Zn4ScNaN4(100) slab [P2/m, no. 10], 5.8 Å film by DFT-PBEsol → mean NN distance 2.045 Å, separation of the film's two opposite outermost atomic planes 4.086 Å, minimum atomic pair distance r_min 1.932 Å
sodium iron arsenide(100) slab [P4/nmm, no. 129], 9.7 Å film by DFT-PBEsol (remark: doubtful) → mean NN distance 2.499 Å, separation of the film's two opposite outermost atomic planes 8.612 Å, minimum atomic pair distance r_min 2.253 Å